First-principles data

When wurtz-stannite Cu2CdSiS4 (temperature: 300, mass of: Si, mass: 72.6) is calculated with Boltzmann equation in r2SCAN, with Si's mass set to 72.6, the wave-like tunneling fraction of the lattice thermal conductivity at 300 K from the Boltzmann transport equation in r2SCAN with the mass of one element altered is 3.14 %, the relative weight of four-phonon processes in the scattering of heat-conducting phonons at 300 K after changing the mass of one atomic species (r2SCAN Boltzmann transport) is 13.6 %, the κ-weighted median phonon MFP at 300 K with mass substitution on one element (Boltzmann transport, r2SCAN meta-GGA) is 140.2 nm, the κL along a at 300 K (BTE, r2SCAN, one element's mass modified) is 4.32 W/(m K), the phonon thermal conductivity along the b axis at T = 300 K from r²SCAN Boltzmann transport calculations with the mass of one atomic species modified is 3.48 W/(m K) and the phonon thermal conductivity in the c direction at 300 K from the BTE with r2SCAN force constants and one element assigned a different mass is 4.55 W/(m K).
When dolomite CaMg(CO3)2 (temperature: 300, mass of: Ca, mass: 87.6) is calculated with Boltzmann equation in r2SCAN, with Ca's mass set to 87.6, the wave-like tunneling fraction of the lattice thermal conductivity at 300 K from the Boltzmann transport equation in r2SCAN with the mass of one element altered is 5.37 %, the relative weight of four-phonon processes in the scattering of heat-conducting phonons at 300 K after changing the mass of one atomic species (r2SCAN Boltzmann transport) is 11.1 %, the κ-weighted median phonon MFP at 300 K with mass substitution on one element (Boltzmann transport, r2SCAN meta-GGA) is 23.1 nm, the κL along a at 300 K (BTE, r2SCAN, one element's mass modified) is 6.17 W/(m K), the phonon thermal conductivity along the b axis at T = 300 K from r²SCAN Boltzmann transport calculations with the mass of one atomic species modified is 6.17 W/(m K) and the phonon thermal conductivity in the c direction at 300 K from the BTE with r2SCAN force constants and one element assigned a different mass is 4.99 W/(m K).
When BaLa2PtO5 (P4/mbm) (temperature: 300, mass of: Ba, mass: 40.0) is calculated with Boltzmann equation in r2SCAN, with Ba's mass set to 40, the wave-like tunneling fraction of the lattice thermal conductivity at 300 K from the Boltzmann transport equation in r2SCAN with the mass of one element altered is 16.00 %, the relative weight of four-phonon processes in the scattering of heat-conducting phonons at 300 K after changing the mass of one atomic species (r2SCAN Boltzmann transport) is 10.0 %, the κ-weighted median phonon MFP at 300 K with mass substitution on one element (Boltzmann transport, r2SCAN meta-GGA) is 9.0 nm, the κL along a at 300 K (BTE, r2SCAN, one element's mass modified) is 2.55 W/(m K), the phonon thermal conductivity along the b axis at T = 300 K from r²SCAN Boltzmann transport calculations with the mass of one atomic species modified is 2.55 W/(m K) and the phonon thermal conductivity in the c direction at 300 K from the BTE with r2SCAN force constants and one element assigned a different mass is 3.16 W/(m K).
We ran Boltzmann equation in r2SCAN, with As's mass set to 31 on ZnGeAsP (I212121) (temperature: 300, mass of: As, mass: 31.0) and found that its wave-like tunneling fraction of the lattice thermal conductivity at 300 K from the Boltzmann transport equation in r2SCAN with the mass of one element altered is 0.37 %, its relative weight of four-phonon processes in the scattering of heat-conducting phonons at 300 K after changing the mass of one atomic species (r2SCAN Boltzmann transport) is 10.7 %, its κ-weighted median phonon MFP at 300 K with mass substitution on one element (Boltzmann transport, r2SCAN meta-GGA) is 377.2 nm, its κL along a at 300 K (BTE, r2SCAN, one element's mass modified) is 32.18 W/(m K), its phonon thermal conductivity along the b axis at T = 300 K from r²SCAN Boltzmann transport calculations with the mass of one atomic species modified is 34.40 W/(m K) and its phonon thermal conductivity in the c direction at 300 K from the BTE with r2SCAN force constants and one element assigned a different mass is 35.08 W/(m K).
When Cu2ZnSiTe2S2 (C2) (temperature: 300, mass of: Te, mass: 32.1) is calculated with Boltzmann equation in r2SCAN, with Te's mass set to 32.1, the wave-like tunneling fraction of the lattice thermal conductivity at 300 K from the Boltzmann transport equation in r2SCAN with the mass of one element altered is 1.91 %, the relative weight of four-phonon processes in the scattering of heat-conducting phonons at 300 K after changing the mass of one atomic species (r2SCAN Boltzmann transport) is 12.8 %, the κ-weighted median phonon MFP at 300 K with mass substitution on one element (Boltzmann transport, r2SCAN meta-GGA) is 161.8 nm, the κL along a at 300 K (BTE, r2SCAN, one element's mass modified) is 6.55 W/(m K), the phonon thermal conductivity along the b axis at T = 300 K from r²SCAN Boltzmann transport calculations with the mass of one atomic species modified is 6.22 W/(m K) and the phonon thermal conductivity in the c direction at 300 K from the BTE with r2SCAN force constants and one element assigned a different mass is 6.29 W/(m K).
When Mg2GaSbO6 (R3) (temperature: 300, mass of: Mg, mass: 96.0) is calculated with Boltzmann equation in r2SCAN, with Mg's mass set to 96, the wave-like tunneling fraction of the lattice thermal conductivity at 300 K from the Boltzmann transport equation in r2SCAN with the mass of one element altered is 2.72 %, the relative weight of four-phonon processes in the scattering of heat-conducting phonons at 300 K after changing the mass of one atomic species (r2SCAN Boltzmann transport) is 4.4 %, the κ-weighted median phonon MFP at 300 K with mass substitution on one element (Boltzmann transport, r2SCAN meta-GGA) is 70.6 nm, the κL along a at 300 K (BTE, r2SCAN, one element's mass modified) is 10.04 W/(m K), the phonon thermal conductivity along the b axis at T = 300 K from r²SCAN Boltzmann transport calculations with the mass of one atomic species modified is 10.04 W/(m K) and the phonon thermal conductivity in the c direction at 300 K from the BTE with r2SCAN force constants and one element assigned a different mass is 9.61 W/(m K).
When Ba3As2P (P-62m) (temperature: 300, mass of: P, mass: 300.0) is calculated with Boltzmann equation in r2SCAN+rVV10, with P's mass set to 300, the wave-like tunneling fraction of the lattice thermal conductivity at 300 K from the Boltzmann transport equation in r2SCAN with the mass of one element altered is 6.03 %, the relative weight of four-phonon processes in the scattering of heat-conducting phonons at 300 K after changing the mass of one atomic species (r2SCAN Boltzmann transport) is 4.5 %, the κ-weighted median phonon MFP at 300 K with mass substitution on one element (Boltzmann transport, r2SCAN meta-GGA) is 32.9 nm, the κL along a at 300 K (BTE, r2SCAN, one element's mass modified) is 1.41 W/(m K), the phonon thermal conductivity along the b axis at T = 300 K from r²SCAN Boltzmann transport calculations with the mass of one atomic species modified is 1.41 W/(m K) and the phonon thermal conductivity in the c direction at 300 K from the BTE with r2SCAN force constants and one element assigned a different mass is 1.54 W/(m K).
When BaGe2O5 (Cmce) (temperature: 300, mass of: Ba, mass: 40.1) is calculated with Boltzmann equation in r2SCAN, with Ba's mass set to 40.1, the wave-like tunneling fraction of the lattice thermal conductivity at 300 K from the Boltzmann transport equation in r2SCAN with the mass of one element altered is 6.89 %, the relative weight of four-phonon processes in the scattering of heat-conducting phonons at 300 K after changing the mass of one atomic species (r2SCAN Boltzmann transport) is 4.7 %, the κ-weighted median phonon MFP at 300 K with mass substitution on one element (Boltzmann transport, r2SCAN meta-GGA) is 26.0 nm, the κL along a at 300 K (BTE, r2SCAN, one element's mass modified) is 7.64 W/(m K), the phonon thermal conductivity along the b axis at T = 300 K from r²SCAN Boltzmann transport calculations with the mass of one atomic species modified is 6.79 W/(m K) and the phonon thermal conductivity in the c direction at 300 K from the BTE with r2SCAN force constants and one element assigned a different mass is 2.71 W/(m K).